DFT results

amorphous phase of In-Ga-Zn-O with 1:1:2 cation stoichiometry, O atom (bonded to 2 In and 1 Ga; 3.91 Å from the defect) at an O vacancy holding two H (charge +2; as one H on metal and a hydroxyl; the missing O was bonded to 1 In, 1 Ga and 2 Zn; nearest metals Zn at 2.0 Å, Zn at 2.0 Å, In at 2.2 Å, Ga at 2.4 Å and Zn at 3.4 Å) by r2SCAN meta-GGA (remark: not checked against measurements; a learned potential made the glass; without the cell's charged background, about 0.2 eV higher per unit of positive charge; with the core hole its sign may differ) => initial-state O 1s binding energy relative to the average for oxygen in the defect-free film -0.08 eV, defect-induced initial-state shift in the O 1s binding energy of the same atom 0.04 eV
amorphous phase of In-Ga-Zn-O with 1:3:2 cation stoichiometry, O atom (bonded to 3 Ga; 3.57 Å from the defect) at an O vacancy (charge 0; the missing O was bonded to 2 Ga and 1 Zn; nearest metals Ga at 1.7 Å, Ga at 1.7 Å, Zn at 2.8 Å, Ga at 3.2 Å and Ga at 3.3 Å) by r2SCAN meta-GGA (remark: not checked against measurements; a learned potential made the glass; with the core hole its sign may differ) => initial-state O 1s binding energy relative to the average for oxygen in the defect-free film 0.44 eV, defect-induced initial-state shift in the O 1s binding energy of the same atom -0.01 eV
amorphous phase of In-Ga-Zn-O with 1:4:1 cation stoichiometry, O atom (bonded to 2 Ga; 2.99 Å from the defect) at an O vacancy holding one H (charge -1; as H on metal; the missing O was bonded to 2 Ga and 1 Zn; nearest metals Ga at 1.3 Å, Ga at 1.7 Å, Zn at 2.1 Å, Ga at 3.0 Å and Ga at 3.5 Å) by r2SCAN meta-GGA (remark: not checked against measurements; a learned potential made the glass; metals trap two of the electrons, and in HSE06 such forms are almost never as stable as charge +1; without the cell's charged background, about 0.2 eV higher per unit of positive charge; with the core hole its sign may differ) => initial-state O 1s binding energy relative to the average for oxygen in the defect-free film -0.40 eV, defect-induced initial-state shift in the O 1s binding energy of the same atom -0.07 eV
a-Ga-Zn-O (cation ratio Ga:Zn = 1:2), O atom (neighbours Ga at 1.86 Å (which has 4 O), Zn at 1.93 Å (4 O), Zn at 1.95 Å (4 O)), pristine, quenched model 4 by r2SCAN meta-GGA (remark: not checked against measurements; a learned potential made the glass) => initial-state O 1s binding energy relative to the average for oxygen in the defect-free film -0.13 eV